Calculated properties

Q: What does r2SCAN+U+rVV10 shifted to the HSE06 gap give for K2NaMnCl6 (space group I4/m)?
A: The refractive index for 589 nm light polarised normal to the c axis is 1.90 and the n (E ∥ c, λ = 589 nm) is 1.12.

Q: What does r2SCAN+rVV10 shifted to the HSE06 gap give for C18H12N4O4 (space group P-1)?
A: The n (λ = 589 nm, E nearly ⊥ bc) is 1.54, the n (λ = 589 nm, E at 25° to b) is 1.94 and the refractive index at 14° from [001] at a wavelength of 589 nm is 2.25.

Task: estimate the r2SCAN+U shifted to the HSE06 gap result for Mn3O4F2 (space group P1).
Answer: refractive index at 37° from [001] at a wavelength of 589 nm 2.62, refractive index at 589 nm in a direction 22° from the a axis 2.64 and n (λ = 589 nm, E at 48° to b) 2.85

Q: What does r2SCAN+U+rVV10 shifted to the HSE06 gap give for MnLi2KBr6 (space group P-1)?
A: The n (λ = 589 nm, E at 19° to b) is 1.80, the refractive index at 56° from [001] at a wavelength of 589 nm is 1.74 and the refractive index at 52° from [001] at a wavelength of 589 nm is 1.97.

Q: What does r2SCAN+U shifted to the HSE06 gap give for AgCoIrF6 (space group P-31c)?
A: The refractive index for 589 nm light polarised normal to the c axis is 1.69 and the n (E ∥ c, λ = 589 nm) is 1.64.

Task: estimate the r2SCAN shifted to the HSE06 gap result for Li7NpO6 (space group R3).
Answer: refractive index for 589 nm light polarised normal to the c axis 1.80 and n (E ∥ c, λ = 589 nm) 1.84

Task: estimate the r2SCAN+rVV10 shifted to the HSE06 gap result for C12H4N2S2 (space group P-1).
Answer: refractive index at 589 nm in a direction 31° from the a axis 1.64, refractive index at 10° from [001] at a wavelength of 589 nm 2.49 and n (λ = 589 nm, E at 30° to b) 2.98

Task: estimate the r2SCAN shifted to the HSE06 gap result for ReFr5O6 (space group C2/m).
Answer: refractive index at 589 nm in a direction 6° from the a axis 2.13, refractive index at 589 nm for light polarized along b 2.15 and refractive index approximately perpendicular to (001) at a wavelength of 589 nm 2.19

Q: What does r2SCAN shifted to the HSE06 gap give for Li4AmB2O6 (space group P4_2/mnm)?
A: The refractive index for 589 nm light polarised normal to the c axis is 1.81 and the n (E ∥ c, λ = 589 nm) is 0.49.

Task: estimate the r2SCAN+rVV10 shifted to the HSE06 gap result for K2TlNpCl6 (space group P21/c).
Answer: n (E ∥ c, λ = 589 nm) 1.72, refractive index at 589 nm normal to the bc plane 1.73 and refractive index at 589 nm for light polarized along b 1.75

Task: estimate the r2SCAN shifted to the HSE06 gap result for PtNaKP2 (space group Cmcm).
Answer: index of refraction for a-polarized light (589 nm) 3.27, refractive index at 589 nm for light polarized along b 4.47 and n (E ∥ c, λ = 589 nm) 3.60

Q: What does r2SCAN+rVV10 shifted to the HSE06 gap give for SnAu2CaS4 (space group I222)?
A: The index of refraction for a-polarized light (589 nm) is 2.82, the refractive index at 589 nm for light polarized along b is 2.63 and the n (E ∥ c, λ = 589 nm) is 2.71.